First-principles data

At the PBEsol level, MgCdZn2Te4 (space group P-4m2) shows a formation energy of -0.5 eV/atom.

At the PBEsol+SOC level, In6AsSb5 (space group P3m1) (remark: doubtful: it includes the strain energy of another functional's geometry) shows a formation energy of -0.1 eV/atom.

According to PBEsol, HfWSSe3 (space group P3m1) (remark: doubtful: it includes the strain energy of another functional's geometry) has a formation energy of -0.9 eV/atom.

According to TM, VCu (space group P4/mmm) has a formation energy of 0.1 eV/atom.

At the PET-OMAD-S (machine-learned potential) level, Cd4Pt2InAl (space group P-6m2) shows a formation energy of -0.3 eV/atom.

According to r2SCAN, Mg2HfZr3In6 (space group I4mm) has a formation energy of -0.3 eV/atom.

At the PET-OMAD-S (machine-learned potential) level, BeCuSb (space group R-3m) shows a formation energy of 0.1 eV/atom.

At the r2SCAN level, Ta2NbWC3 (space group R3m) shows a formation energy of -0.5 eV/atom.

According to PBEsol, Ag4C2S3O3 (space group Pm) has a formation energy of -0.3 eV/atom.

At the PBEsol level, Sr2PbSnO6 (space group P2_1/c) shows a formation energy of -2.1 eV/atom.

At the PET-OMat-S (machine-learned potential) level, Mo2Co (space group I4/mcm) shows a formation energy of 0.0 eV/atom.

According to PBEsol, Pb4SSe2Te (space group P4/mmm) has a formation energy of -0.5 eV/atom.

According to r2SCAN, InB4NAs4 (space group R3m) has a formation energy of -0.1 eV/atom.

At the MS1 level, Ni2Al3In (space group Pn-3m) shows a formation energy of -0.3 eV/atom.

At the OFR2 level, PdAuIn4 (space group P4/mmm) (remark: doubtful: it includes the strain energy of another functional's geometry) shows a formation energy of -0.4 eV/atom.

According to PBEsol, Fr2RbBiH5F (space group I4mm) has a formation energy of -0.4 eV/atom.